hexagonal La2O3 [#164], ε_[1-100] = -2%, uniaxial | PBE | average transverse strain 0.934 %
ferroelectric LiTaO3 [#161], ε_[0001] = +1.6%, uniaxial | PBEsol | average transverse strain -0.458 %
trigonal Al2PAs [#156], ε_[0001] = -2.4%, uniaxial | PBEsol | average transverse strain 0.525 %
trigonal VHfSSe3 [#156], ε_[11-20] = +1%, uniaxial | PBE+D3(BJ) | average transverse strain -0.202 %
hexagonal CaFCl [#194], ε_[1-100] = +1.5%, uniaxial | PBE | average transverse strain -0.589 %
tetragonal Co2HfGa2 [#139], ε_[001] = -1%, uniaxial | PBEsol | average transverse strain 0.392 %
trigonal GeTi3O8 [#149], ε_[0001] = -4.5%, uniaxial | PBEsol | average transverse strain 1.576 %
GaAlO3 [R-3], -3% uniaxial strain along [11-20] | PBE | average transverse strain 0.905 %
α-WB [#141], ε_[001] = -1.5%, uniaxial | r²SCAN | average transverse strain 0.430 %
rhombohedral Al2InGaO6 [#146], ε_[11-20] = -0.8%, uniaxial | PBEsol | average transverse strain 0.237 %
trigonal VSn3S4Se4 [#164], ε_[1-100] = -2%, uniaxial | PBE+D3(BJ) | average transverse strain 0.656 %
rhombohedral MgCd3S4 [#160], ε_[0001] = +1.6%, uniaxial | PBEsol | average transverse strain -0.488 %